Computed values

r²SCAN predicts that Nb4N5 [I4/m] has a lowest optical phonon at the zone centre (negative if imaginary) of 126.3 cm⁻¹.

PET-OMat-S+D3(BJ) (machine-learned potential) predicts that Rb2Na2MgZn3As4 [No. 42] (at 3 gigapascals) has a lowest optical phonon at the zone centre (negative if imaginary) of 73.41 cm⁻¹.